First-principles data

When NpF5 (C2/c) is calculated with DFT-HSE06, the calculated E_g^dir is 3.63 eV.

We ran DFT-HSE06 on monoclinic AgSc2PuO8 (C2/m) and found that its calculated E_g^dir is 2.21 eV.

We ran DFT-HSE06 on monoclinic C16H16N2O4S (P2_1) and found that its calculated E_g^dir is 2.76 eV and its calculated band-gap energy (incl. SOC) is 2.72 eV.

We ran DFT-HSE06 on tetragonal Cs2EuV4O12 (P4/mmm) and found that its calculated E_g^dir is 0.53 eV.

We ran DFT-HSE06 on tetragonal Ra2Ca2Sb2O (I4/mmm) and found that its calculated E_g^dir is 1.00 eV, its calculated band-gap energy (incl. SOC) is 0.71 eV and its calculated min. direct gap (incl. SOC) is 0.71 eV.

When Cs2Tl2CaCl6 (C2/m) is calculated with DFT-HSE06, the calculated E_g^dir is 4.90 eV, the calculated band-gap energy (incl. SOC) is 4.56 eV and the calculated min. direct gap (incl. SOC) is 4.63 eV.

When triclinic ordered Sb2Se0.75S2.25 (P-1) is calculated with DFT-HSE06, the calculated E_g^dir is 1.80 eV, the calculated band-gap energy (incl. SOC) is 1.63 eV and the calculated min. direct gap (incl. SOC) is 1.73 eV.

When monoclinic SrAl2SiO6 (C2/c) is calculated with DFT-r2SCAN, the calculated E_g^dir is 4.72 eV.